DFT (PBEsol) predicts that Ga2 In3 N6 Sc1 (Cm, No. 8) has a density of 6.128 g/cm³, a mean distance to the nearest neighbour of 2.020 Å, a lattice constant a of 12.51 Å, a lattice constant b of 3.400 Å, a lattice constant c of 8.093 Å and a β of the conventional cell of 105.2 °.

r2SCAN meta-GGA gives S1 Se1 Zn2 (P3m1, No. 156) ((0001) plane strained biaxially by +1%) a hole mass (harmonic mean over directions) of 0.377 m_e, an energy relative to the unstrained cell of 1.884 meV/atom and a mean in-plane stress, positive in tension of 1.408 GPa.

PW91 gives Bi1 Na6 Sb1 (P-6m2, No. 187) a volume of 31 Å³ per atom.

RPBE predicts that B2 CaCd (Pm-3m, No. 221) has a volume of 29 Å³ per atom.

DFT (PBE) gives FeSi-type cobalt monosilicide ((001) plane strained biaxially by +1.5%) a volume of 11 Å³ per atom.

SevenNet-l3i5 (machine-learned potential) gives SiCO4 (C2221) a volume of 11 Å³ per atom.

r²SCAN+rVV10 predicts that Pb1 Se2 Sn1 (R-3m, No. 166) (remark: doubtful: it includes the strain energy of another functional's geometry) has a formation energy of -0.5 eV per atom.

PBEsol+U gives tetragonal SrTiO3 (I4/mcm) (remark: doubtful: it includes the strain energy of another functional's geometry) an energy relative to the P63/mmc structure of -56.46 meV/atom.